Calculated properties

NbW<sub>3</sub>S<sub>3</sub>Se<sub>5</sub> in P3m1, S-site Cl (site 1 of 3), 1 in 9 / HSE12 / electronic density of states near the Fermi level (within about 0.4 eV): 0.217 states/eV per atom